Computed values

Within SCAN, SrPbPBr (space group R3m) (remark: doubtful: it includes the strain energy of another functional's geometry) is found to have a ΔHf of -1.30 eV per atom.